[PBEsol] CoMn (P3m1, #156), (101̄0) biaxial strain, ε = +2.4%: mean atomic volume = 10.5 Å³ per atom